With r2SCAN meta-GGA, we obtain for a sheet of PtSSe (space group Cm) (1 layer) (remark: doubtful) a CBM depth below vacuum of 4.82 eV. Calculations on Ni11YSi (space group C2/m) with HSE06 hybrid DFT yield an electronic density of states near the Fermi level (within about 0.4 eV) of 0.288 states/eV per atom, a near-E_F spin polarization of -6.66 % and a maximum site-projected spin moment of 1.036 Bohr magnetons. With vdW-DF-C09, we obtain for a sheet of LiCrBr4 (space group P2/m) (2 layers) a cleavage energy E_cl of 0.39 J m⁻². Calculations on the (010) surface plane of ZnCaBa (space group C2/m) (4.4 Å film) with DFT-LDA (remark: doubtful: it includes the strain energy of another functional's geometry) yield a surface energy γ of 0.82 J m⁻². With r2SCAN meta-GGA, we obtain for the neutral Zn vacancy (V_Zn) (site 1 of 4) in Zn8RhMg3 (space group Cm) (36-atom cell) an average outward movement of the atoms coordinating the defect site of -0.300 Å and a maximum host-atom displacement of 0.434 Å. With r2SCAN meta-GGA, we obtain for CuMnO2 (space group I4_122) a theoretical density of 5.546 g/cm^3, a mean nearest-neighbour (NN) spacing of 1.934 Å, a lattice parameter along the a axis of 4.160 Å, a cell length c of 10.41 Å, a mean nearest-neighbour (NN) distance of copper for a coordination number of 4 of 2.032 Å and a mean nearest-neighbour (NN) distance of manganese for a coordination number of 4 of 1.902 Å. When CuMnO2 (crednerite, C2/m) is measured, the density is 5.34 g/cm³. With HSE06 hybrid DFT, we obtain for substitutional P on the As site (P_As) in thortveitite-type Ca2As2O7 (1 in 6) a lattice parameter along the a axis of 7.014 Å, a b-axis length of 9.319 Å, a cell length c of 4.889 Å, a mean distance between the dopant and its 4 nearest neighbours of 1.543 Å and a relative change in volume per atom of -1.745 %. With r2SCAN meta-GGA, we obtain for substitutional La on the Ba site (La_Ba) in Zn2Pt2Ba (space group I4/mmm) (1 in 5) a lattice parameter along the a axis of 4.292 Å, a cell length c of 11.17 Å, a mean distance between the dopant and its 16 nearest neighbours of 3.403 Å and a relative change in volume per atom of -1.488 %. With HSE06 hybrid DFT, we obtain for SnSi7 (space group Pmm2) a calculated largest eigenvalue gap in the neighborhood of the Fermi level of 0.501 eV and a calculated gap between the highest occupied and lowest unoccupied levels of 0.501 eV. With GGA-PBEsol, we obtain for Hf2AsP (space group R3m) an electronic density of states near the Fermi level (within about 0.2 eV) of 0.141 states/eV per atom, a Hill shear modulus of 85.15 GPa, a VRH Young's modulus of 213.7 GPa, a stiffness matrix element C11 of 229.2 GPa, a stiffness matrix element C12 of 84.65 GPa and a stiffness matrix element C13 of 110.1 GPa. With r2SCAN meta-GGA, we obtain for Cu2I4BrCl (space group Pm) a formation enthalpy of -0.38 eV/atom. With HSE06 hybrid DFT, we obtain for Pb substituting for Ta (site 2 of 2) in 6R-TaS2 (space group R3m) (1 in 8) (remark: doubtful: it includes the strain energy of another functional's geometry) a substitution energy of 5.22 eV.